Relaxed structures from a DFT study of the etch step (*Si)SiCl3 + *Ge-Cl → *Si-*Ge + SiCl4(g), where the two that stay were already bonded before the step (SiCl4 leaving, with a neighbour's Cl; once the site has reacted with 2 HCl) on Si0.5Ge0.5(100)-(2×1), with one Cl on each dimer atom

They can include metastable forms, forms that only their symmetry keeps from distorting, and reference structures, such as a clean host or a free molecule. Many lattices were held, and may come from another functional. Learned potentials proposed many of the starting structures, and made any amorphous part.

A slab (10 Cl, 28 Ge, 18 H and 28 Si atoms), relaxed in r2SCAN+rVV10 with the first 32 atoms held:
84
Lattice="11.0667 0 0 0 11.0667 0 0 0 27.5" pbc="T T F"
H 3.596 0.844 6.008
H 9.13 0.837 6.005
H 4.705 1.918 6.013
H 10.255 1.961 6.027
H 0.814 3.578 6.035
H 6.37 3.603 6.013
H 1.926 4.693 6.019
H 7.489 4.716 6.039
H 9.122 6.337 6.039
H 3.593 6.367 6
H 4.722 7.495 6.027
H 10.248 7.492 6.04
H 0.82 9.111 6.042
H 6.348 9.117 6.04
H 1.931 10.231 6.012
H 7.464 10.232 6.009
Ge 2.767 0 6.954
Ge 8.3 0 6.954
Si 0 2.767 6.954
Ge 5.533 2.767 6.954
Ge 2.767 5.533 6.954
Si 8.3 5.533 6.954
Si 0 8.3 6.954
Si 5.533 8.3 6.954
Si 1.383 1.383 8.337
Ge 6.917 1.383 8.337
Si 4.15 4.15 8.337
Ge 9.683 4.15 8.337
Si 1.383 6.917 8.337
Si 6.917 6.917 8.337
Ge 4.15 9.683 8.337
Ge 9.683 9.683 8.337
Si 2.73 2.801 9.657
Ge 5.537 5.526 9.721
Si 0.028 5.558 9.706
Ge 2.736 8.284 9.746
Si 8.275 8.298 9.69
Si 5.568 11.037 9.701
Ge 11.06 0.039 9.767
Ge 8.334 2.721 9.779
Ge 4.147 1.375 10.96
Si 1.351 4.146 11.061
Si 6.946 4.143 11.053
Ge 9.676 6.957 11.075
Si 1.382 9.705 11.092
Si 9.692 1.37 11.241
Ge 4.16 6.929 11.202
Ge 6.938 9.668 11.159
Si 2.813 11.042 12.333
Ge 5.564 2.736 12.371
Si 8.272 5.516 12.369
Si 0.026 2.796 12.48
Ge 2.705 5.482 12.542
Ge 11.06 8.408 12.544
Si 5.571 8.3 12.598
Ge 8.324 11.035 12.715
Si 1.435 1.33 13.654
Ge 9.648 4.189 13.846
Si 6.902 6.765 13.817
Si 4.158 9.756 13.802
Ge 4.165 4.051 13.854
Ge 1.308 6.909 13.945
Ge 6.805 1.396 14.023
H 0.52 0.304 14.211
Si 9.659 9.6 14.151
Ge 3.18 2.185 15.059
Ge 7.732 3.356 15.144
Si 5.942 5.032 15.085
Ge 8.71 7.581 15.13
Ge 2.532 8.632 15.128
Si 4.905 0.457 15.15
Si 10.555 5.961 15.156
H 1.525 9.75 15.47
Si 10.062 10.555 16.293
Cl 10.995 1.267 16.629
Cl 8.133 10.873 16.865
Cl 5.397 5.351 17.02
Cl 3.274 7.939 17.032
Cl 2.753 2.831 17.084
Cl 11.059 5.432 17.063
Cl 5.012 11.046 17.139
Cl 7.958 7.579 17.167
Cl 8.155 3.194 17.263
Cl 10.914 9.205 17.561

A slab (10 Cl, 28 Ge, 18 H and 28 Si atoms), relaxed in r2SCAN+rVV10 with the first 32 atoms held:
84
Lattice="11.0667 0 0 0 11.0667 0 0 0 27.5" pbc="T T F"
H 3.596 0.844 6.008
H 9.13 0.837 6.005
H 4.705 1.918 6.013
H 10.255 1.961 6.027
H 0.814 3.578 6.035
H 6.37 3.603 6.013
H 1.926 4.693 6.019
H 7.489 4.716 6.039
H 9.122 6.337 6.039
H 3.593 6.367 6
H 4.722 7.495 6.027
H 10.248 7.492 6.04
H 0.82 9.111 6.042
H 6.348 9.117 6.04
H 1.931 10.231 6.012
H 7.464 10.232 6.009
Ge 2.767 0 6.954
Ge 8.3 0 6.954
Si 0 2.767 6.954
Ge 5.533 2.767 6.954
Ge 2.767 5.533 6.954
Si 8.3 5.533 6.954
Si 0 8.3 6.954
Si 5.533 8.3 6.954
Si 1.383 1.383 8.337
Ge 6.917 1.383 8.337
Si 4.15 4.15 8.337
Ge 9.683 4.15 8.337
Si 1.383 6.917 8.337
Si 6.917 6.917 8.337
Ge 4.15 9.683 8.337
Ge 9.683 9.683 8.337
Si 2.733 2.798 9.659
Si 0.051 5.525 9.699
Ge 5.536 5.535 9.719
Ge 2.74 8.286 9.748
Si 8.269 8.287 9.68
Si 5.539 11.047 9.721
Ge 11.064 0.048 9.76
Ge 8.336 2.743 9.787
Ge 4.093 1.374 11.015
Ge 9.686 6.918 11.018
Si 1.394 4.137 11.089
Si 6.933 4.165 11.068
Si 1.371 9.699 11.084
Ge 6.918 9.652 11.139
Si 9.711 1.393 11.226
Ge 4.16 6.923 11.208
Ge 5.538 2.771 12.385
Si 8.279 5.549 12.383
Si 2.724 11.043 12.408
Si 0.072 2.789 12.51
Ge 11.031 8.358 12.472
Ge 2.762 5.469 12.596
Si 5.546 8.303 12.616
Ge 8.382 10.977 12.609
Si 1.477 1.402 13.813
Ge 9.704 4.227 13.823
Si 4.13 9.779 13.817
Ge 6.869 1.362 13.869
Si 6.925 6.83 13.893
Ge 1.342 6.943 13.916
Ge 4.28 4.128 13.993
Si 9.924 9.83 14.07
Ge 8.928 7.826 14.649
H 0.624 0.628 14.758
Si 5.039 0.454 15.105
Ge 3.315 2.21 15.116
Ge 7.864 3.228 15.061
Si 10.556 6.06 15.107
Si 6.166 5.004 15.188
Ge 2.595 8.579 15.186
H 1.662 9.516 15.975
Cl 3.761 7.505 16.676
Cl 5.474 10.979 17.038
Cl 8.477 2.631 17.065
Cl 10.828 5.725 17.114
Cl 2.662 2.611 17.153
Cl 5.97 5.254 17.216
Cl 7.951 8.287 17.549
Cl 10.516 10.382 17.786
Si 9.094 9.406 18.828
Cl 7.894 10.727 19.76
Cl 9.946 8.162 20.162

A slab (6 Cl, 28 Ge, 18 H and 27 Si atoms), relaxed in r2SCAN+rVV10 with the first 32 atoms held:
79
Lattice="11.0667 0 0 0 11.0667 0 0 0 27.5" pbc="T T F"
H 3.596 0.844 6.008
H 9.13 0.837 6.006
H 4.704 1.918 6.013
H 10.255 1.961 6.027
H 0.814 3.578 6.035
H 6.37 3.603 6.013
H 1.926 4.693 6.019
H 7.489 4.716 6.039
H 9.122 6.337 6.039
H 3.593 6.368 6
H 4.722 7.494 6.027
H 10.248 7.492 6.04
H 0.82 9.111 6.042
H 6.348 9.117 6.04
H 1.931 10.231 6.012
H 7.464 10.232 6.009
Ge 2.767 0 6.954
Ge 8.3 0 6.954
Si 0 2.767 6.954
Ge 5.533 2.767 6.954
Ge 2.767 5.533 6.954
Si 8.3 5.533 6.954
Si 0 8.3 6.954
Si 5.533 8.3 6.954
Si 1.383 1.383 8.337
Ge 6.917 1.383 8.337
Si 4.15 4.15 8.337
Ge 9.683 4.15 8.337
Si 1.383 6.917 8.337
Si 6.917 6.917 8.337
Ge 4.15 9.683 8.337
Ge 9.683 9.683 8.337
Si 2.73 2.8 9.662
Si 0.06 5.516 9.694
Ge 5.536 5.531 9.724
Ge 2.757 8.276 9.75
Si 8.269 8.293 9.679
Si 5.529 11.061 9.713
Ge 11.063 0.049 9.752
Ge 8.327 2.739 9.799
Ge 4.097 1.388 11.021
Ge 9.67 6.893 10.999
Si 1.389 4.132 11.098
Si 6.937 4.173 11.084
Ge 6.882 9.641 11.125
Si 1.396 9.718 11.054
Si 9.725 1.39 11.234
Ge 4.17 6.913 11.235
Ge 5.521 2.794 12.402
Si 8.274 5.563 12.394
Ge 0.026 8.348 12.403
Si 2.739 11.045 12.403
Si 0.052 2.803 12.531
Ge 2.731 5.476 12.619
Si 5.57 8.288 12.65
Ge 8.323 11.02 12.611
Si 9.345 9.174 13.739
Si 1.432 1.357 13.801
Ge 9.69 4.263 13.841
Si 4.121 9.759 13.824
Ge 6.826 1.385 13.913
Ge 1.262 6.926 13.935
Si 7.062 6.904 13.909
Ge 4.244 4.128 14.027
H 0.538 0.509 14.65
Si 5.011 0.427 15.131
Ge 3.268 2.174 15.146
Ge 7.84 3.267 15.068
Si 6.161 5.071 15.168
Si 10.464 6.105 15.183
Ge 2.547 8.571 15.168
Ge 8.682 7.829 15.568
H 1.606 9.546 15.909
Cl 3.658 7.523 16.707
Cl 0.045 5.469 17.036
Cl 5.487 10.926 17.04
Cl 8.44 2.683 17.074
Cl 2.659 2.55 17.192
Cl 6.009 5.367 17.19

A slab (6 Cl, 28 Ge, 18 H and 27 Si atoms), relaxed in r2SCAN+rVV10 with the first 32 atoms held:
79
Lattice="11.0667 0 0 0 11.0667 0 0 0 27.5" pbc="T T F"
H 3.596 0.844 6.008
H 9.13 0.837 6.005
H 4.705 1.918 6.013
H 10.255 1.961 6.027
H 0.814 3.578 6.035
H 6.37 3.603 6.013
H 1.926 4.693 6.019
H 7.489 4.716 6.039
H 9.122 6.337 6.039
H 3.593 6.367 6
H 4.722 7.495 6.027
H 10.248 7.492 6.04
H 0.82 9.111 6.042
H 6.348 9.117 6.04
H 1.931 10.231 6.012
H 7.464 10.232 6.009
Ge 2.767 0 6.954
Ge 8.3 0 6.954
Si 0 2.767 6.954
Ge 5.533 2.767 6.954
Ge 2.767 5.533 6.954
Si 8.3 5.533 6.954
Si 0 8.3 6.954
Si 5.533 8.3 6.954
Si 1.383 1.383 8.337
Ge 6.917 1.383 8.337
Si 4.15 4.15 8.337
Ge 9.683 4.15 8.337
Si 1.383 6.917 8.337
Si 6.917 6.917 8.337
Ge 4.15 9.683 8.337
Ge 9.683 9.683 8.337
Si 2.734 2.797 9.659
Si 0.051 5.524 9.698
Ge 5.535 5.536 9.718
Ge 2.742 8.284 9.747
Si 8.269 8.288 9.679
Si 5.54 11.047 9.722
Ge 11.064 0.047 9.757
Ge 8.334 2.744 9.789
Ge 4.099 1.379 11.017
Ge 9.69 6.922 11.015
Si 1.394 4.134 11.088
Si 6.932 4.171 11.07
Ge 6.916 9.649 11.14
Si 1.382 9.707 11.076
Si 9.712 1.39 11.224
Ge 4.158 6.918 11.208
Ge 5.536 2.779 12.391
Si 8.282 5.557 12.383
Si 2.731 11.047 12.405
Si 0.072 2.783 12.506
Ge 11.055 8.354 12.459
Ge 2.764 5.46 12.599
Si 5.538 8.301 12.617
Ge 8.373 10.986 12.609
Si 1.468 1.388 13.812
Ge 9.698 4.216 13.811
Si 4.121 9.773 13.82
Ge 6.862 1.364 13.872
Si 6.897 6.816 13.899
Ge 1.343 6.937 13.912
Ge 4.268 4.114 14.012
Si 9.886 9.778 14.048
Ge 8.911 7.781 14.618
H 0.602 0.591 14.727
Si 5.043 0.437 15.11
Ge 3.305 2.188 15.13
Ge 7.863 3.225 15.063
Si 10.554 6.044 15.089
Si 6.16 4.993 15.201
Ge 2.591 8.567 15.193
H 1.669 9.487 16.014
Cl 3.771 7.45 16.636
Cl 5.517 10.924 17.02
Cl 8.493 2.636 17.058
Cl 10.83 5.692 17.088
Cl 2.677 2.604 17.167
Cl 6.026 5.279 17.226

A slab (6 Cl, 28 Ge, 18 H and 27 Si atoms), relaxed in r2SCAN+rVV10 with the first 32 atoms held:
79
Lattice="11.0667 0 0 0 11.0667 0 0 0 27.5" pbc="T T F"
H 3.596 0.844 6.008
H 9.13 0.837 6.005
H 4.705 1.918 6.013
H 10.255 1.961 6.027
H 0.814 3.578 6.035
H 6.37 3.603 6.013
H 1.926 4.693 6.019
H 7.489 4.716 6.039
H 9.122 6.337 6.039
H 3.593 6.367 6
H 4.722 7.495 6.027
H 10.248 7.492 6.04
H 0.82 9.111 6.042
H 6.348 9.117 6.04
H 1.931 10.231 6.012
H 7.464 10.232 6.009
Ge 2.767 0 6.954
Ge 8.3 0 6.954
Si 0 2.767 6.954
Ge 5.533 2.767 6.954
Ge 2.767 5.533 6.954
Si 8.3 5.533 6.954
Si 0 8.3 6.954
Si 5.533 8.3 6.954
Si 1.383 1.383 8.337
Ge 6.917 1.383 8.337
Si 4.15 4.15 8.337
Ge 9.683 4.15 8.337
Si 1.383 6.917 8.337
Si 6.917 6.917 8.337
Ge 4.15 9.683 8.337
Ge 9.683 9.683 8.337
Si 2.73 2.799 9.662
Si 0.06 5.516 9.691
Ge 5.536 5.531 9.724
Ge 2.757 8.277 9.749
Si 8.267 8.295 9.678
Si 5.528 11.061 9.712
Ge 11.063 0.049 9.753
Ge 8.328 2.738 9.798
Ge 4.094 1.384 11.022
Ge 9.668 6.891 10.993
Si 1.388 4.132 11.096
Si 6.935 4.17 11.08
Ge 6.879 9.644 11.125
Si 1.397 9.719 11.054
Si 9.724 1.389 11.234
Ge 4.168 6.915 11.234
Ge 5.522 2.79 12.397
Si 8.272 5.562 12.386
Ge 0.024 8.344 12.394
Si 2.736 11.043 12.41
Si 0.052 2.805 12.529
Ge 2.73 5.477 12.614
Si 5.568 8.291 12.649
Ge 8.322 11.021 12.613
Si 9.347 9.173 13.734
Si 1.432 1.364 13.802
Ge 9.686 4.264 13.834
Si 4.119 9.757 13.832
Ge 6.824 1.385 13.918
Ge 1.259 6.925 13.928
Si 7.064 6.906 13.899
Ge 4.247 4.129 14.014
H 0.536 0.524 14.657
Si 5.005 0.43 15.134
Ge 3.271 2.183 15.142
Ge 7.836 3.273 15.066
Si 6.159 5.078 15.158
Si 10.46 6.105 15.176
Ge 2.53 8.574 15.167
Ge 8.679 7.83 15.561
H 1.573 9.562 15.87
Cl 3.591 7.541 16.75
Cl 0.046 5.462 17.024
Cl 8.426 2.707 17.079
Cl 5.466 10.94 17.05
Cl 2.672 2.573 17.187
Cl 5.99 5.38 17.178
